First-principles data

bare RuAl(110), surface Ru atom (bonded to 6 Al and 4 Ru, and to Si of the adsorbate; level with the adsorbate-free surface's top heavy atom) beside reacted SiF4 (split into F3Si (on Ru) and F (on Al and Ru)), coverage 1.00 per nm² / RPBE ΔSCF on r2SCAN+rVV10 geometries (remark: its lab check passed, but had no case like this; other products may be lower) / EB(Ru 3d5/2) − EB(substrate Ru 3d5/2): 0.21 eV